formula & space group & system & method & unit-cell edge length a [Å] & c-axis length [Å] & crystallographic density D_x [g cm⁻³] & mean nearest-neighbor separation [Å] & shortest S–X distance (X in the first shell) [Å] & maximum first-shell S–neighbour separation r_max [Å] & measured \\
\hline
magnesium monosulfide & P4_2/mnm, tetragonal & -2% biaxial strain in the (110) plane & r2SCAN & 6.812 & 3.978 & 2.030 & 2.405 & 2.395 & 2.452 & unstrained MgS (Fm-3m): density 2.68 g/cm³ (pycnometry) \\